crystal; space group; functional; formation energy per atom [eV per atom]; lab value
silicon(IV) selenide (SiSe2); No. 14; MACE-MPA-0+D3(BJ) (machine-learned potential); -0.43; SiSe2 (phase not stated): formation enthalpy -177.6 kJ/mol (single crystal, 298.15 K, fluorine combustion calorimetry)
Ti3TaAl2C2; No. 156; HSE06 hybrid DFT; -0.83; -
CaPt2GaSi; No. 107; rMS-RPBEl; -0.85; -
MgScTa; P3m1; PET-MAD-S 1.6 (machine-learned potential); 0.16; -